Calculated properties

formula & system & method & remark & result \\
\hline
vacancy of Li at the 180° domain wall on (11-20) in R3c LiNbO3 & Y wall, defect charge -1 e, site (0.25, 0.25, 0.25) of the paraelectric rhombohedral parent cell, A$_{wall}$ = 82 Å² per defect & PBEsol on r²SCAN+rVV10 geometries & not checked against measurements; uncorrected for its images' field, which can attract the wall & E$_b$ to the domain wall (positive if attractive) 0.091 eV; abs(E$_{domain}$ 1 − E$_{domain}$ 2) of the defect 0.004 eV \\
Ru(0001) with one hcp-bound O atom per four top-layer Ru atoms (2×2 periodicity) & C atom (bonded to 3 H and Si; one of 3 alike) of intact adsorbed SiMe3Cl, 0.99 nm⁻² coverage & r²SCAN on r²SCAN+rVV10 geometries & at best metastable, as a reacted form is lower & ground-state q$_{Bader}$(C) -0.81 e; peak-to-peak variation of the initial-state carbon 1s shift among like atoms 0.15 eV \\